| formula | system | method | remark | result |
|---|---|---|---|---|
| cubic diamond (C) | O_C-B_C pair, charge +1, atom: O with 3 C at 1.63 Å and 1 B at 1.69 Å, part of the defect | r2SCAN ΔSCF | such values missed their lab check; less sure, as charge may have moved towards the hole | ΔEB(O 1s) relative to O_i (q = 0) 3.77 eV; O 1s XPS shift due to final-state effects (referenced to interstitial oxygen in the 0 charge state) -1.96 eV |
| gas-phase electron-impact dissociative ionization SnCl2(NH2)2 + e⁻ → Cl⁺ + SnCl(NH2)2 + 2e⁻ | - | B2GP-PLYP-D3(BJ)//ωB97X-D3(BJ) | not checked against measurements | thermodynamic threshold (T = 0 K) 16.61 eV |